DFT results

Q: What does mBEEF give for a (100) film of LaZnAs2 (about 8 Å thick (on the ordered crystal's own axes), with Ag for the outermost Zn)?
A: The work function Φ is 3.70 eV.

Q: What does DFT (LDA) give for monoclinic Bi1 Br1 O2 Sr1 [P2₁/m, no. 11]?
A: The computed lowest direct band-gap energy E_dir is 3.775 eV.